{"compound": "monoclinic HfO2", "space_group": "P21/c", "system": "C on O's site next to Sn on Hf's site, on the O site with 3 Hf neighbours at a mean 2.08 Å, net spin 1 μB at charge +1 and 2 μB at charge 0", "method": "DD-r²SCAN", "remark": "one charge is never the lowest (negative U); the spin is unsure; one vibration describes it poorly; from an extrapolated curve; such barriers missed their lab check, and real ones can be far lower", "classical activation energy for electron capture at charge +1, from the CC diagram [eV]": 0.28, "Marcus-theory energy barrier to electron capture, initial charge +1 [eV]": 0.00}
{"compound": "4H-carborundum", "space_group": "P63mc", "system": "substitutional Mg impurity at the Si site next to a vacant Si site, both defects at cubic (k) sites of the Si sublattice, net magnetic moment 1 μB when the charge is +1 and 0 μB when it is 0", "method": "HISS", "remark": "the spin is unsure; may be a broken-symmetry spin state; the same atoms are lower as another defect; from an extrapolated curve; such barriers missed their lab check, and real ones can be far lower", "classical barrier to hole trapping by the defect in charge state 0, from configuration-coordinate curves [eV]": 0.01}
{"compound": "corundum (aluminium oxide)", "system": "substitutional Au impurity at the Al site, total magnetization (μB): 1 for q = +1, 2 for q = 0", "method": "DFT (r2SCAN)", "remark": "the carrier changes its orbital on the way; from an extrapolated curve; such barriers missed their lab check, and real ones can be far lower", "classical barrier to hole trapping by the defect in charge state 0, from configuration-coordinate curves [eV]": 0.10}